Calculated properties

We ran PBEsol+D3(BJ) on a (001) slab of rock salt KBr (space group Fm-3m, no. 225) (19.7 Å thick film) and found that its valence band maximum below the vacuum level is 5.74 eV. In the lab, KBr (Fm-3m) shows an ionisation energy of 8.37 eV (photoelectric threshold).